DFT results

DD-r2SCAN predicts that interstitial W in α-Al2O3 (R-3c) (in its lowest form at each charge) (remark: the same atoms are lower as another defect; a doubtful state; not checked against measurements) has a relaxation volume (charge +4, Fermi level at the valence band top) of 24.5 Å³, a relaxation volume (charge +4, Fermi level at the conduction band bottom) of 56.7 Å³, a slope of the formation energy with tensile biaxial strain in the (001) plane (charge +4, Fermi level at the valence band top) of -237 meV/% and a slope of the formation energy with tensile strain under uniaxial stress along [100] (charge +4, Fermi level at the valence band top) of -83 meV/%.